Computed values

Task: estimate the r²SCAN result for an In atom (with a share of the trapped electrons; neighbours O at 2.04, 2.12 and 2.17 Å; nearest metal In at 2.77 Å; 2.07 Å from the defect) at an O vacancy (charge 0; the missing O was bonded to 2 In and 1 Zn; nearest metals In at 2.1 Å, In at 2.2 Å, Zn at 2.5 Å, Zn at 2.8 Å and Zn at 3.6 Å) in amorphous InGaZnO4 of low density (4.75 g/cm³) (remark: a learned potential made the glass).
Answer: gain of s electrons in the atom's sphere (relative to the same atom without the defect) 0.09